Calculated properties

Within r2SCAN, an In atom (bonded to 5 O; to 6 O without the defect; 2.01 Å from the defect) at an O vacancy (charge 0; the missing O was bonded to 3 In; nearest metals In at 1.7 Å, In at 1.9 Å, In at 2.0 Å, Zn at 3.1 Å and Zn at 3.4 Å) in amorphous InGaZnO4 of low density (4.75 g/cm³) (remark: not checked against measurements; a learned potential made the glass; with the core hole its sign may differ) is found to have a ΔEB(In 1s, initial state) with respect to the pristine-film In average of 0.46 eV and an initial-state In 1s core-level binding energy shift relative to the same atom in the defect-free structure of 0.57 eV.